| Formula | Space group | System | Theory | Distance from Ga to C (the 4 nearest C) [Å] | Stretching force constant between Ga and C (the 4 nearest C) [eV/Å²] |
|---|---|---|---|---|---|
| 3C-silicon carbide | F-43m | gallium substitutional on silicon, defect charge of -1 | HSE06 | 1.99 | 8.6 |